Calculated properties

We ran r2SCAN+U on Mg32 O40 Pt1 V7 in #10 (remark: the magnetic order is undecided) and found that its net magnetic moment μ is 0.04 μB per atom.
We ran r2SCAN on Cs3 Ni2 Se4 in #2 and found that its ΔEf is -0.89 eV per atom.
We ran HSE06 on Ba2 Bi1 O6 Sc1 in #225 and found that its calculated Eg (direct) is 3.59 eV and its calculated band gap with SOC is 3.59 eV.
When the (100) facet of C5 Cr1 Ta5 W1 in #65 is calculated with r2SCAN, the specific surface energy is 1.91 J/m2.
When the (10-11) facet of Co1 Os3 Si4 in #146 is calculated with r2SCAN, the specific surface energy is 2.00 J/m2.
We ran r2SCAN+rVV10 on copper indium diselenide in #83 and found that its calculated density is 4.98 g cm⁻³, its E_compound − E_competing phases is 98 meV atom⁻¹ and its cohesive energy is 3.48 eV per atom. As measured, CuInSe2 (I-42d) has a cohesive energy of 3.239 eV per atom (heat of atomization). As measured, CuInSe2 (chalcopyrite, I-42d) has a density of 5.77 g/cm³.
We ran r2SCAN on the (011) surface of Ta3WNi2 in Fmm2 (no spin) and found that its specific surface energy is 3.13 J/m2.
When Al4 Hg1 in #63 is calculated with r2SCAN, the ΔEf is 0.03 eV per atom.
When the (015) facet of B1 La1 Pd4 in #62 is calculated with r2SCAN, the specific surface energy is 1.43 J/m2.
We ran r2SCAN on Hf2 Li6 N6 Ti1 in #162 and found that its average volume per atom is 9.5 Å³ per atom.
We ran r2SCAN on N4 Na1 Ta3 in #194 (remark: the magnetic order is undecided) and found that its net magnetic moment μ is 0.00 μB per atom.
When Cs1 F1 O3 W1 in #2 is calculated with r2SCAN, the net magnetic moment μ is 0.00 μB per atom.